HSE06 gives substitutional Ag on the Zr site (AgZr) in m-O₂Zr (charge 0, spin 1/2, about C1 symmetry, nucleus: O with 1 Ag at 1.98 Å and 2 Zr at 2.10 to 2.15 Å, 2.77 Å from the atom with the most spin) (remark: a lower, rearranged state exists) a principal ¹⁷O hyperfine value (smallest in size) of -2.59 MHz, a principal ¹⁷O hyperfine value (middle in size) of -2.81 MHz, a principal ¹⁷O hyperfine value (largest in size) of -14.2 MHz and a core-polarization part of the isotropic ¹⁷O hyperfine coupling of 3.09 MHz.
r2SCAN predicts that Ge at the Rh/α-Al₂O₃ coincidence phase boundary, (111) plane of Rh against the Al-terminated (0001) plane of α-Al₂O₃ (solute replacing the most open Rh atom, one per 0.75 nm², 3:1 surface-cell coincidence, 30° rotation, strain on Al₂O₃ -2.2% and -2.2%) (remark: not checked against measurements; an idealized interface, with no sites tried inside the Al2O3; the cell's two interfaces act on each other across the thin layer; the host has moments that may be an artifact) has a segregation energy from a substitutional site in bulk Rh (negative if bound) of -0.19 eV.
HSE06 predicts that a Mo interstitial defect (Moᵢ) in S₃SeZn₄ [P-43m] (chemically ordered alloy) (remark: a lower state may be missing; this method missed its lab check on levels) has a zero phonon line (hole capture at charge +1) of 1.63 eV, a relaxation energy (hole capture at charge +1) of 0.30 eV, a mean phonon energy (hole capture at charge +1) of 28 meV, a lower bound on the Huang Rhys factor (hole capture at charge +1) of 10.7, a classical barrier to nonradiative capture (hole capture at charge +1) of 1.48 eV and an emission peak if radiative (hole capture at charge +1) of 1.33 eV.
HSE06 gives substitutional C on the Si site adjacent to substitutional C on the Si site (CSi–CSi) in β-N₄Si₃ (N↑ − N↓ equivalent to 1 μB at q = +1 and 0 μB at q = 0, higher-lying local minimum at q = +1) (remark: the pair isn't bound at some charges; such values missed their lab check) an emission width at 0 K (electron capture at charge +1) of 0.64 eV.
r2SCAN gives a Ga atom (bonded to 4 O; to 5 O without the defect; 2.02 Å from the defect) at an O vacancy (charge 0; the missing O was bonded to 3 Ga; nearest metals Ga at 1.4 Å, Ga at 1.6 Å, Ga at 2.0 Å, Ga at 2.8 Å and Zn at 3.1 Å) in amorphous Ga-Zn mixed oxide with a molar Ga-to-Zn ratio of 5:1 (remark: such values missed their lab check; a learned potential made the glass) a quadrupole coupling C_Q of ⁷¹Ga of 15.6 MHz and a field-gradient asymmetry η of 0.73.
r2SCAN predicts that substitutional Be on the Ga site adjacent to a Be interstitial defect (Be(Ga)–Beᵢ) in wurtzite GaN (charge +1, Cs symmetry, local vibrational mode: the highest of 10, shared by the defect's Be and Be) has an isotope shift of the harmonic wavenumber (¹⁵N in place of ¹⁴N at an N 1.59 Å from the defect's Be) of -6.1 cm-1.
r²SCAN-D4/SMD//B3LYP-D4 gives the aqueous cleavage of the Sc-N bond of ScCl2(H2O)-NHSc(OH)2(H2O) (a cluster model of ScN) by HF2⁻ (3 further explicit waters, etchant at 1 mol/L, a path on which the metal first binds the new group) (remark: this method missed its lab check; the change with temperature is unreliable; rough, as its top isn't a saddle; the metal has fewer neighbors than in many solids, so may react far more easily than its film; the metal may hold too few waters; ωB97M-V's barriers on metals are below measured ones; forms with a further bridge, which can be much lower, were left out) a log10 of the Eyring rate per bond in s⁻¹ (80 °C, 1 mol/L of etchant) of 5.3.
r2SCAN gives an H atom (neighbours Ga at 1.64 Å (which has 3 O), In at 2.06 Å (5 O); nearest O at 2.52 and 2.70 Å) at an O vacancy with one H 2.8 Å away (charge 0; as H on metal; the missing O was bonded to 2 In, 1 Ga and 1 Zn; the metals nearest to the vacant site are In at 1.2 Å, Zn at 1.9 Å, Ga at 2.5 Å, In at 3.2 Å and Zn at 3.4 Å) in amorphous In-Ga-Zn oxide (In:Ga:Zn = 1:3:6) (remark: a learned potential made the glass; it may ionize in a larger cell; this form is never the stable one in HSE06) a net s spin on the atom (in its PAW sphere) of 0.006 electrons.